Simulation summary

Within a mean-field microkinetic model on rev-vdW-DF2 (worse than guessing on published processes), thermal ALD of WSi2 on Si-terminated tetragonal WSi2(112) from WBr5, then SiH2I2 (doses: 10 Pa for 2 s then 100 Pa for 10 s, with 5 s purges) (remark: this model missed its lab check; growth from the precursor alone may be false; some by-products' volatility is assumed; saturation is unsure, as dense layers rebuild the surface; etching; that may be false, as this functional puts deposition too far uphill; the amount may depend on the film's assumed reach) is found to have a net Si GPC at 400 °C of -2.3 atoms/nm² and a net W GPC at 400 °C of -1.1 atoms/nm².
Within a mean-field microkinetic model on optB88-vdW//rev-vdW-DF2 (worse than guessing on published processes), thermal-mode ALD of TaSi2, step 1 TaCl5, step 2 SiH2Cl2, on the Si-terminated TaSi2(10-12) growth surface (doses: 10 Pa for 2 s then 100 Pa for 10 s, with 5 s purges) (remark: this model missed its lab check; some by-products' volatility is assumed; saturation is unsure, as dense layers rebuild the surface; no growth of TaSi2; that may be false, as this functional puts deposition too far uphill) is found to have a net Si GPC at 100 °C of 0.00 atoms/nm², a net Ta GPC at 100 °C of 0.00 atoms/nm², a net Si GPC at 200 °C of 0.00 atoms/nm², a net Ta GPC at 200 °C of 0.00 atoms/nm², a net Si GPC at 300 °C of 0.029 atoms/nm² and a net Ta GPC at 300 °C of 0.015 atoms/nm².
thermal ALD of TiSi2 on Si-terminated C49-TiSi2(021) (axes a < c < b) from Ti(N(CH3)2)4, then Si3H8 (doses: 10 Pa for 2 s then 100 Pa for 10 s, with 5 s purges) was studied in a mean-field microkinetic model on rev-vdW-DF2 (worse than guessing on published processes) (remark: this model missed its lab check; the model has no sink for the precursor's carbon, so any that stays limits growth; no growth of TiSi2, with solid Si3N4 favoured; that may be false, as this functional puts deposition too far uphill), where its net Si GPC at 200 °C equals 0.00 atoms/nm², its net Ti GPC at 200 °C equals 0.00 atoms/nm², its net Si GPC at 300 °C equals 0.00 atoms/nm² and its net Ti GPC at 300 °C equals 0.00 atoms/nm².